First-principles data

Within r²SCAN+rVV10, ScPdSn in F-43m (with the lattice vectors of ThPdSn) is found to have a density of states within about 0.2 eV of the Fermi level of 0.957 states/eV per atom and a mean Fermi velocity of 3.449 10⁵ m/s.
Within PET-OMat-S (machine-learned potential), HfZrTi4N6 in C2 (applied [001]–[010] shear of +1.12%) is found to have an energy relative to the unstrained cell of 0.552 meV/atom and a shear stress of 1.524 GPa.
Within PBE, Al2PBi in R3m is found to have a volume of 26 Å³ per atom.
MoPt in Pmma was studied in EAM (force field), where its volume equals 16 Å³ per atom.
A 2D sheet of NbSSe (+1% equibiaxial in-plane strain) was studied in PBEsol (remark: doubtful), where its work function equals 5.9 eV.
Within SevenNet-l3i5+D3(BJ) (machine-learned potential), Ga4PN3 in P-43m (remark: without LO-TO splitting) is found to have a highest zone-center phonon frequency of 538 cm⁻¹.
Cu2AsBr in P3m1 (uniaxially strained by +1.5% along [11-20]) was studied in PBEsol, where its density of states within about 0.2 eV of the Fermi level equals 0.333 states/eV per atom, its mean Fermi velocity equals 5.296 10⁵ m/s, its energy relative to the unstrained cell equals 0.251 meV/atom and its uniaxial stress, positive in tension equals 0.283 GPa.
Within r²SCAN, Ba3LaPb2 in Immm is found to have a formation energy of -0.6 eV per atom.
monoclinic lithium metavanadate in C2/c (uniaxially strained by +3% along [001]) was studied in PET-MAD-S 1.6 (machine-learned potential), where its volume equals 12 Å³ per atom.
D022 VPt3 was studied in PBEsol, where its density of states within about 0.2 eV of the Fermi level equals 0.930 states/eV per atom, its mean Fermi velocity equals 3.088 10⁵ m/s, its spin polarisation near the Fermi level equals 26.42 % and its largest spin moment on one atom equals 0.485 μB. As measured, VPt3 (phase not stated) has an ordered moment of 1 μB (for V, 1.7 K, atomically ordered).
Within PBEsol, willemite-II trisilicon tetranitride (+2% biaxial strain parallel to (001)) is found to have an energy relative to the unstrained cell of 8.473 meV/atom and a mean in-plane stress, positive in tension of 7.223 GPa.
CuInAsCl in R3m was studied in PBE+D3(BJ), where its mean Fermi velocity equals 3.891 10⁵ m/s.